First-principles data

DFT-HSE06 run on IrInS (space group Pmn2_1, orthorhombic) finished: calculated E_gap = 0.90 eV
DFT-r2SCAN run on Ti2TaNi9 (space group P4/mmm) finished: magnitude of the Ta quadrupole coupling constant = 234 MHz, highest-frequency Ta NQR line = 50.2 MHz
r2SCAN+rVV10 run on C15H10Cl2O (space group P-1, triclinic) finished: calculated Eg^dir = 2.28 eV
r2SCAN+rVV10 shifted to the HSE06 gap run on ZnTl2Cl2F2 (space group C2/m, monoclinic) finished: long-wavelength refractive index = 1.97, optical dielectric constant = 3.90, optical constant n at 589 nm = 2.03, double refraction at long wavelengths = 0.038, double refraction for 589 nm light = 0.046, νd = 25